DFT results

r2SCAN + a wind-force scattering model gives the jump of one solute Fe atom into a neighboring Nb vacancy in Nb (Im-3m) (2.86 Å jump with fractional vector 0.5, 0.5, 0.5) (remark: this method missed its lab check; its sign is often wrong in transition metals) an electromigration wind-force coefficient K, Z*_wind × ρ, with j parallel to the jump vector (negative = force in the direction of electron flow) of 76 μΩ cm. r2SCAN + a wind-force scattering model predicts that the jump of one solute Ru atom into a neighboring Rh vacancy in Rh (Fm-3m) (2.69 Å jump with fractional vector 0, 0.5, 0.5) (remark: this method missed its lab check; not relaxed in its magnetic state; its sign is often wrong in transition metals) has an electromigration wind-force coefficient K, Z*_wind × ρ, with j parallel to the jump vector (negative = force in the direction of electron flow) of 56 μΩ cm.